surface reaction NiCl2* → NiCl* + Cl* on NiAl (110), Al/Ni-terminated, carrying 7.5 Cl per nm² beforehand, slab area 0.94 × 10⁻¹⁴ cm² per cell by r²SCAN+rVV10//rev-vdW-DF2 (remark: this method puts whole depositions too far uphill; an adsorbed state may be short-lived) -> reaction energy for separately adsorbed reactants and products -0.66 eV
non-crystalline GeS2, reaction Ge-S + HBr → Ge-Br + H-S of one molecule with one Ge-S bond, attack on Ge bonded to 3 S, cleaving one 2.14 Å bond to S that bridges 2 Ge at 104°, site chosen for low product energy by rev-vdW-DF2 on r²SCAN+rVV10 geometries (remark: the same calculation in r2SCAN+rVV10 missed its lab check on reaction energies; a learned potential made the glass; the molecule splits at another bond first; the attacked bond doesn't fully break) -> energy of the product minus that of the free molecule plus the empty glass -1.02 eV
non-crystalline LaAlO3, reaction Al-O + CH3OH → Al-OCH3 + H-O of one molecule with one Al-O bond, lowest located in a site search for this bond type by rev-vdW-DF2 on r²SCAN+rVV10 geometries (remark: the same calculation in r2SCAN+rVV10 missed its lab check on reaction energies; a learned potential made the glass; the search is unsure in glasses with a metal; the attacked bond doesn't fully break) -> energy of the product minus that of the free molecule plus the empty glass -0.32 eV
the reaction ZrCp2Cl2* + AlH2* → ZrCp2Cl* + AlH2Cl* on Al-terminated D023-ZrAl3(110) by rev-vdW-DF2 (remark: this method puts whole depositions too far uphill) -> reaction energy for separately adsorbed reactants and products -0.68 eV